Computed values

We ran r2SCAN on the (110) EuCu4Al8 surface (I4/mmm, No. 139) (top layer half a plane of EuCu2, then 2 Al) and found that its electron work function is 3.3 eV.